{"formula": "PtGa₂Te₄", "sg": "I4/m", "xc": "HSE06+D3", "net magnetization [μB per atom]": 0.0}
{"formula": "Ba₂BiTe", "sg": "C2/m", "xc": "r2SCAN+rVV10", "net magnetization [μB per atom]": 0.0}
{"formula": "CaOs2O6", "sg": "P42/mnm", "xc": "DFT-r2SCAN", "net magnetization [μB per atom]": 0.0}
{"formula": "Sn₃WO₆", "sg": "C2/c", "xc": "DFT-HSE06", "net magnetization [μB per atom]": 0.0}
{"formula": "Mg2AlB4O", "sg": "P-3m1", "xc": "DFT-r2SCAN", "net magnetization [μB per atom]": 0.0}
{"formula": "TiOs₂Be", "sg": "Fm3̄m", "xc": "DFT-PBEsol", "net magnetization [μB per atom]": 0.0}
{"formula": "Ca₃YCoHf₅Ti₆O₂₈", "sg": "P1", "xc": "r2SCAN+rVV10", "net magnetization [μB per atom]": 0.0}
{"formula": "As₂Se₂O₇", "sg": "Imm2", "xc": "HSE06+D3", "net magnetization [μB per atom]": 0.0}
{"formula": "Sc₅As₄Se", "sg": "I4/m", "xc": "r2SCAN+rVV10", "net magnetization [μB per atom]": 0.0}
{"formula": "Mg₂SbN₃", "sg": "P4₂/mnm", "xc": "DFT-HSE06", "net magnetization [μB per atom]": 0.0}
{"formula": "Sr2AuGe3", "sg": "P6/mmm", "xc": "DFT-r2SCAN", "net magnetization [μB per atom]": 0.0}
{"formula": "Nb2AlB6", "sg": "P6/mmm", "xc": "DFT-r2SCAN", "net magnetization [μB per atom]": 0.0}
{"formula": "LiMgGa₂AlTe₄", "sg": "P2₁/c", "xc": "r2SCAN+rVV10", "net magnetization [μB per atom]": 0.0}
{"formula": "CdPdO3", "sg": "Cmcm", "xc": "r2SCAN+rVV10", "net magnetization [μB per atom]": 0.0}
{"formula": "Bi2MnTiO6", "sg": "Pm", "xc": "r2SCAN+U", "net magnetization [μB per atom]": 0.0}
{"formula": "Ni₃PdO₈", "sg": "R3̄m", "xc": "DFT-r2SCAN", "net magnetization [μB per atom]": 0.0}